Calculated properties

At the LDA on r²SCAN+rVV10 geometries level, a free-standing (111) film of 5 cation layers cut from polar orthorhombic (Pca21) Hf0.5Zr0.5O2 (polar axis c, Hf and Zr in alternate planes, with 3 NH3 taken up on each face per 45 Å² cell) (remark: not checked against measurements) shows a parent bulk phase energy with the monoclinic (P21/c) bulk set to zero of 43.3 meV per cation.

According to r²SCAN+rVV10, a free-standing (101) film of 8 cation layers cut from polar orthorhombic (Pca21) HfO2 (polar axis c, 1×2 cell, with 3 × (OH⁻ added on the positive face and H⁺ added on the negative face) per 73 Å² cell) (remark: not checked against measurements) has a parent bulk phase energy with the monoclinic (P21/c) bulk set to zero of 44.8 meV per cation.